Calculated properties

4H-SiC [P63mc, No. 186], hydrogen-vacancy pair (H_i–V_Si), ground-state configuration in each charge state
functional: HSE06
remark: the spin is unsure; not checked against measurements
change in defect formation energy at -1.5% volumetric strain under hydrostatic deformation, charge state -1, Fermi level at the VBM: 59 meV
change in defect formation energy at +1.5% volumetric strain under hydrostatic deformation, charge state -1, Fermi level at the VBM: -71 meV
change in defect formation energy at -2% biaxial strain in the (001) plane for charge state -1, with the Fermi level at the VBM: -71 meV
change in defect formation energy at +2% biaxial strain in the (001) plane for charge state -1, with the Fermi level at the VBM: -259 meV
change in defect formation energy at -1% strain under uniaxial stress along [100] for charge state -1, most favorable orientation, Fermi level at the VBM: -59 meV
change in defect formation energy at +1% strain under uniaxial stress along [100] for charge state -1, most favorable orientation, Fermi level at the VBM: -64 meV

InGaZnO4 (space group R3m) doped with 1.4×10²¹ cm⁻³ I on 2.78% of the O sites, Ga and Zn each in their own layers, supercell of neutral dopants, dopant site with 1 Ga and 3 Zn nearest neighbors, lattice constants from undoped r2SCAN, SOC not included
functional: TASK on r²SCAN geometries
remark: the same calculation in HSE06 missed its lab check
theoretical change in E_g on adding as many electrons to the undoped host in jellium: -0.034 eV
upward shift of the absorption onset energy (pristine host, same electron density, uniform neutralising background): 1.243 eV
electron optical mass in the jellium-doped pure host at equal carrier density: 0.473 m0
unscreened plasma frequency of the undoped host with the same number of electrons in a jellium background: 1.99 eV

β-Si3N4(10-10) with 4.5 NH2 and 4.5 NH per nm², band of the rock of CH3 bonded to N (mixed with the antisymmetric N-C stretch of CH3 bonded to N; the 3rd highest in wavenumber of 3 such; 6 modes per cell) at the reacting site after the step N-H* + Hf(NMe2)4 → N-Hf(NMe2)3* + HNMe2, 1.3 nm² cell
functional: r²SCAN+rVV10
remark: such values missed their lab check in r2SCAN+rVV10; the product may have lower forms
harmonic wavenumber of the lowest mode in the band: 1073 cm^-1
harmonic wavenumber of the highest mode in the band: 1106 cm^-1

wurtzite AlN [P63mc], Hf on Al's site next to a vacancy of N, net spin 1 μB at charge +1 and 2 μB at charge 0
functional: HISS + one-dimensional multiphonon theory with HSE06 coupling
remark: other routes probably dominate; such values missed their lab check badly, and real capture can be far faster
electron capture cross section by direct multiphonon emission at 300 K for the defect in charge state +1: 1.1e-24 cm²

prereaction complex for the ligand exchange Al(CH3)2Cl(g) + SiH(CH3)3(g) → AlH(CH3)Cl(g) + Si(CH3)4(g), 2S+1 = 1
functional: PBE0-D3(BJ)//ωB97X-D3(BJ)
remark: not checked against measurements
relative enthalpy at 298 K (vs. separated reactants): -42.7 kJ/mol

amorphous oxide with a metal composition of In:Ga:Zn = 1:3:2, Ga atom (bonded to 4 O; 3.72 Å from the defect) at an O vacancy (charge +2; the missing O was bonded to 1 In, 1 Ga and 2 Zn; nearest metals Ga at 1.9 Å, Zn at 2.3 Å, Zn at 2.3 Å, In at 2.8 Å and Zn at 3.4 Å)
functional: r2SCAN
remark: not checked against measurements; a learned potential made the glass; without the cell's charged background, about 0.2 eV higher per unit of positive charge; with the core hole its sign may differ
initial-state Ga 1s binding energy relative to the average for gallium in the defect-free film: 0.18 eV
Ga 1s BE shift (initial state only, same atom, defective minus pristine): -0.17 eV

reaction Si3H8* → SiH3SiH2SiH2* + H* on Si-terminated PtSi(011) (axes b < a < c) precovered with 4.4 PF3 per nm², cell cross-section 1.58 nm^2
functional: rev-vdW-DF2
remark: this method missed its lab check on clean surfaces' barriers; the layer has a lower arrangement that the search missed; the search may have missed a lower arrangement of the layer; the clean surface was searched harder than the layer; the saddle is mainly another motion than the bond's breaking; it binds differently on the clean surface
TS energy shift, covered minus clean surface, gas-referenced: 0.18 eV

HfZrO4 [Pc], Ta on Hf's site, polar orthorhombic phase, Hf and Zr in alternate (001) planes, charge -1, spin 1, about C1 symmetry, nucleus: Hf with 7 O at 2.05 to 2.27 Å, 3.53 Å from the atom with the most spin
functional: r²SCAN on HSE06 geometries
atomic spin population (Voronoi partitioning): 0.007 electrons

a shorted capacitor of wurtzite AlN (0001) between O-ended IrO2(101) electrodes, 8 cation planes thick, rutile IrO2 strained to fit the film, single domain, polarized from bottom to top, with one N vacancy in the outermost layer at the bottom interface, one per 50 Å², neutral cell, planes counted from the interface that the polarization points away from
functional: r²SCAN+rVV10
remark: not checked against measurements; an electrode reconstructed
layer-resolved out-of-plane cation–anion polar shift (cation layer 1): 0.76 Å
layer-resolved out-of-plane cation–anion polar shift (cation layer 2): 0.59 Å
layer-resolved out-of-plane cation–anion polar shift (cation layer 3): 0.59 Å
layer-resolved out-of-plane cation–anion polar shift (cation layer 4): 0.59 Å
layer-resolved out-of-plane cation–anion polar shift (cation layer 5): 0.59 Å
layer-resolved out-of-plane cation–anion polar shift (cation layer 6): 0.59 Å

baddeleyite-type HfO2, hydrogen-sulfur pair (H_i–S_O), charge 0, spin 1/2, on the O site with 3 Hf at a mean 2.08 Å, about C1 symmetry, nucleus: O with 3 Hf at 2.05 to 2.11 Å and 1 H at 2.31 Å, 2.31 Å from the atom with the most spin
functional: DD-PBE0 on HSE06 geometries
remark: this charge is never the stable one
isotropic part of the ¹⁷O hyperfine tensor: -5.00 MHz
anisotropic ¹⁷O hyperfine coupling constant b (A∥ = a + 2b): -2.88 MHz
¹⁷O C_Q: -0.87 MHz
atomic spin population (Voronoi partitioning): 0.019 electrons

perovskite SrTiO3 with 1 Na for Sr and 1 Nb for Ti in 8 formula units, one quasi-random cell, stress-free, space group Cm, pseudocubic axes a ≤ b ≤ c
functional: r²SCAN+rVV10
remark: not checked against measurements; omits the quantum motion that keeps real SrTiO3 non-polar; includes local shifts around the defects
average polar displacement of Ti along a: 0.065 Å
b component of the average Ti polar displacement: 0.057 Å
average c-axis polar displacement of titanium atoms: 0.057 Å

glassy GeSe2, reaction Ge-Se + HCl → Ge-Cl + H-Se of one molecule with one Ge-Se bond, for one representative 2.38 Å Ge–Se bond, attacked Ge coordinated by 4 Se, leaving Se by 2 Ge, Ge–Se–Ge angle 80°
functional: r²SCAN+rVV10
remark: this method missed its lab check on reaction energies; a learned potential made the glass
Gibbs free energy of reaction at 25 °C with each gas at 1 bar: 0.73 eV
Gibbs free energy of reaction at 400 °C with each gas at 1 bar: 1.28 eV
Gibbs free energy of reaction at 900 °C with each gas at 1 bar: 1.97 eV